Simulation summary

## the reaction HCOOH* → CHOH* + O* on Ru(0001) precovered with 0.6 cymene per nm², 1.59 nm² cell, cymene: p-cymene
rev-vdW-DF2 results
d(O–C) at the transition state for the bond being cleaved: 1.77 Å
magnitude of the imaginary frequency at the transition state in the rigid-slab approximation: 291 cm-1
transition-state net Bader charge of the adsorbate: -0.69 e
zero-point vibrational energy correction to the forward reaction barrier: -0.03 eV

## conversion of surface-bound HCOOH to surface-bound CHOH and one O adatom on Rh(211) with acac preadsorbed at an areal density of 1.7 nm⁻², 1.78 nm² cell, acac: acetylacetonate
rev-vdW-DF2 results
d(O–C) at the transition state for the bond being cleaved: 1.99 Å
magnitude of the imaginary frequency at the transition state in the rigid-slab approximation: 254 cm-1
transition-state net Bader charge of the adsorbate: -0.45 e
zero-point vibrational energy correction to the forward reaction barrier: -0.05 eV